First-principles data

elementary step Rh(acac)(CO)2(ads) → Rh(CO)2(ads) + acac(ads) on CO-precovered Rh(111) (3.8 CO/nm²), 1.57 nm² cell, acac: acetylacetonate by rev-vdW-DF2 -> breaking Rh-O bond distance at the TS 2.60 Å, imaginary frequency of the transition state (magnitude, rigid slab) 59 cm^-1, net Bader charge of the adsorbate at the transition state -0.60 e, zero-point energy correction to the forward activation energy -0.05 eV